Calculated properties

ordered Ge₂Sn₀.₅Si₀.₅N₄ (space group P1, no. 1) by PBEsol+D3 (remark: doubtful) => hole conductivity effective mass (directional harmonic mean) 1.384 m_0